We ran HSE06 ΔSCF on r²SCAN geometries on an interstitial lithium atom in wurtzite gallium mononitride (charge +1, atom: N with 1 Li at 1.95 Å and 4 Ga at 1.97 to 2.01 Å, 1.9 Å from the defect) (remark: such values missed their lab check) and found that its N 1s XPS chemical shift relative to the defect-free host is 0.59 eV.